Computed values

rhombohedral TaMoCo<sub>3</sub>Cu (R3m) by PBEsol => heat of formation -0.02 eV atom⁻¹
tetragonal YPdAl<sub>5</sub> (P4/mmm) by r²SCAN => heat of formation -0.56 eV atom⁻¹
rhombohedral Y<sub>3</sub>Hg<sub>2</sub>Al<sub>7</sub> (R-3m) by PBEsol => heat of formation -0.42 eV atom⁻¹
hexagonal Te<sub>2</sub>Se (P6<sub>3</sub>mc), initialized in the P63mc phase by HSE06+D3(BJ) (remark: doubtful: it includes the strain energy of another functional's geometry) => heat of formation 0.09 eV atom⁻¹
orthorhombic W<sub>7</sub>Si (Fmmm) by r²SCAN => heat of formation 0.08 eV atom⁻¹
orthorhombic Ti<sub>2</sub>MoN<sub>3</sub> (Immm) by PBEsol => heat of formation -1.44 eV atom⁻¹
tetragonal Ba<sub>2</sub>YFe<sub>3</sub>O<sub>8</sub> (P4/mmm) by GAM (remark: doubtful: it includes the strain energy of another functional's geometry) => heat of formation -1.83 eV atom⁻¹
tetragonal ZnTi<sub>4</sub>In<sub>5</sub> (P4/mmm) by LDA (remark: doubtful: it includes the strain energy of another functional's geometry) => heat of formation -0.12 eV atom⁻¹